Calculated properties

GGA-PBEsol predicts that BaSrLaTaO₆ (Cm) has an onset of strong absorption (10 per μm) of 4.434 eV, a reflectance at 589 nm of 15.24 %, a refractive index at 589 nm of 2.281, an extinction coefficient at 589 nm of 0.000, a refractive index at 193 nm of 2.152 and an extinction coefficient at 193 nm of 1.331.
OFR2 gives Ge3Si3C4 (Imm2) (+0.75% shear strain between [010] and [100]) a density of states within about 0.2 eV of the Fermi level of 0.126 states/eV per atom.
DSH gives CH₃N₃O₂Se (P-1) (at 8 GPa) a theoretical band gap of 6.47 eV.
GGA-PBEsol predicts that RbMgBiCl₆ (P312) has an elastic constant C33 of 13.95 GPa, an elastic constant C44 of 6.67 GPa, a median energy of the optical transitions of 7.884 eV, a Poisson's ratio (Hill average) of 0.325, a longitudinal speed of sound in a polycrystal of 2.762 km/s and a transverse speed of sound in a polycrystal of 1.405 km/s.
r²SCAN predicts that Gd₂NiZn₃ (Pmm2) has a volume of 19.6 Å³ per atom.
BEEF-vdW predicts that Lu₂NO (R-3m) has a density of states within about 0.4 eV of the Fermi level of 0.228 states/eV per atom.
HISS gives C₂H₉N₄Se₄P (Cc) a theoretical band gap of 3.57 eV.
HSE gives ordered SrSi₀.₅Ge₀.₅H₆ (R-3m) ((0001) in-plane biaxial strain of -1.2%) a mean electron mass of 0.31 electron masses.
WC gives RbBaHgBi (F-43m) an energy of formation of -0.59 eV per atom.
GGA-PBEsol gives In₃Ga₂BAs₆ (P3m1) a theoretical band gap of 0.00 eV.
MACE-MPA-0 (machine-learned potential) gives ZnGaF5 (Immm) a volume of 13.1 Å³ per atom.
LAK predicts that ordered Ta₀.₁Nb₀.₉ (P4/mmm) ((001) in-plane biaxial strain of +1%) (remark: doubtful: the k-mesh, or the interpolation on it, may be too coarse) has a density of states within about 0.2 eV of the Fermi level of 1.482 states/eV per atom.
DFT-LDA gives KH₂I (P2₁/m) (remark: doubtful) a hole mass (harmonic mean over directions) of 1.696 m_e.
rev-vdW-DF2 gives Mo₃VSe₈ (P-6m2) an energy of formation of -0.69 eV per atom.
DD-RSH-CAM gives C₁₂H₄F₄Cl₂Se₂ (P-1) a theoretical band gap of 4.05 eV.
r²SCAN gives AgCo₄Ni₃ (P3m1) a volume of 11.5 Å³ per atom.